| formula | system | method | remark | result |
|---|---|---|---|---|
| bare W(110) | reaction Hf(NEtMe)4 → C12H31HfN4* + H* (by C-H scission; Hf(NEtMe)4 = tetrakis(ethylmethylamido)hafnium) at a full inhibitor layer of butanal (bound by butanal → C4H7O* + ½ H2; 4.0 per nm²), less one molecule per cell,, 1.48 nm² cell, gas at 10 Pa | transition-state theory on r2SCAN+rVV10 | not checked against measurements; a product has no bond to the surface, and might desorb; with estimated vibrations | log10 of the reverse rate constant in s⁻¹ (250 °C) 7.7 |
| Si(100)-(2×1), with one H on each dimer atom versus amorphous SiO2 with 4.1 OH per nm² | initial uptake of methylsilane with no inhibitor, precursor at 10 Pa | transition-state theory on optB88-vdW//r2SCAN+rVV10 (no better than guessing on published processes) | r2SCAN+rVV10 missed its lab check on sticking probabilities; first steps on ideal surfaces, not a film's selectivity; one patch of a glass that a learned potential made; the slab has a lower form; this approach missed its lab check on selectivity | log10 of the uptake rate on H-terminated Si over that on SiO2 (400 °C) -5.9; log10 of the uptake rate on H-terminated Si over that on SiO2 (500 °C) -4.9 |